Calculated properties

We ran HSE on a magnesium dopant on an aluminum site adjacent to a zirconium dopant on an aluminum site in AlN (charge +1, spin 1/2, about Cs symmetry, nucleus: Zr with 5 N at 2.03 to 2.91 Å, part of the defect, 5.03 Å from the atom with the most spin) (remark: the isotropic part is numerically unsure by about 3 MHz; rough, as it's sensitive to the k-mesh; the isotropic part lacks core polarization) and found that its smallest-magnitude principal value of the ⁹¹Zr hyperfine tensor is -3.72 MHz, its intermediate-magnitude principal value of the ⁹¹Zr hyperfine tensor is -3.85 MHz and its largest-magnitude principal value of the ⁹¹Zr hyperfine tensor is -6.11 MHz.